Computed values

MACE-MPA-0 (machine-learned potential) predicts that Zn$_6$CoIr (Pmm2) has a compression modulus of 121 GPa.
PET-OMat-S (machine-learned potential) predicts that Pd$_5$Co$_3$ (P4/mmm) has a compression modulus of 155 GPa.